First-principles data

Compound  Space group  System  Method  Remark  Result
Pt2Ir3La  P6/mmm, hexagonal  -  MACE-MPA-0 (machine-learned potential)  -  lowest zone-centre optic mode frequency (negative when imaginary) 59.77 cm-1
Al2Nb2Ti  P4/mbm, tetragonal  same cell size and shape as TiMo2Al2  DFT-r2SCAN  -  mean NN distance 2.521 Å; ⟨d⟩ from the Nb site to its 6 NNs 2.625 Å
delafossite silver indium oxide  -  uniaxial strain ε = +2.4% along [1-100]  DFT-r2SCAN  -  E_strained − E_unstrained 3.660 meV/atom; uniaxial stress (+ tensile, − compressive) 3.311 GPa
CrTiZr2Hf2N6  C2, monoclinic  -  PET-OMat-S (machine-learned potential)  not the ground state  incompressibility 232 GPa
Sc2InAl3N6  Pm  -  G0W0+BSE  -  n_BSE(589 nm) 2.652
ScBaO3  Pm-3m, cubic  -  HSE03+SOC  -  density of states within about 0.2 eV of the Fermi energy 0.842 states/eV per atom
PbSnGe3Si3  Pm, monoclinic  -1.6% biaxial strain parallel to (001)  GFN1-xTB (tight binding)  -  volume 25.8 Å³/atom
HfSnO4  I-4m2  -  DFT-PBEsol  -  volume 13.9 Å³/atom
N4IBr3Cl4  P-1  -  rVV10  -  calculated band gap E_g 1.21 eV
Y2LaNC2  P-3m1, trigonal  -1% biaxial strain parallel to (0001)  DFT-r2SCAN  -  out-of-plane strain normal to (0001) 0.646 %
SnLa2CaO6  R3, rhombohedral  -  EV93  -  direction-averaged optical dielectric constant 4.283; isotropically averaged refractive index n(λ → ∞) 2.070; n_e − n_o -0.085
Ga5N3O3  Pmm2, orthorhombic  -  r²SCAN+D3(BJ)  -  volume 12.2 Å³/atom